Calculated properties

According to HSE06, a chemically disordered alloy of ScTa0.75Nb0.25O4 [P2/c, no. 13] has an Ec(k ≈ (0.49, 0.31, 0.03)) − E_VBM of 5.74 eV.

According to HSE06, a random alloy of Mo0.629W0.371Se2 [R3m] has an Ec(k ≈ (0.33, 0.33, 0.25)) − E_VBM of 1.56 eV.

According to HSE06, a chemically disordered alloy of Zr0.897Ti0.103S2 [P-3m1, no. 164] has an Ec(k ≈ (0, 0.35, 0.33)) − E_VBM of 1.73 eV.

According to HSE06, a chemically disordered alloy of Pb0.125Ge0.875Se [Pnma, no. 62] has an Ec(k ≈ (0, 0.38, 0)) − E_VBM of 1.49 eV, an Ec(k ≈ (0, 0.31, 0.23)) − E_VBM of 1.58 eV and a gap from the valence-band maximum to the conduction-band edge at zone-boundary k = (0, 0.5, 0) of 1.72 eV.